Q: What does ωB97X-D3(BJ) give for the gas-phase protolysis AlH(CH3)2 + CH3C(O)OH → Al(CH3C(O)O)(CH3)2 + H2?
A: The internuclear separation of the reacting Al–H bond in the first reactant is 1.59 Å, the Mayer bond order of the first reactant's reacting aluminum–hydrogen bond is 0.94, the atomic charge of Al in the first reactant from Hirshfeld population analysis is 0.55 e, the separation between the H and O atoms of the second reactant's reacting bond is 0.97 Å and the H-O Mayer BO (reacting bond, reactant 2) is 0.95.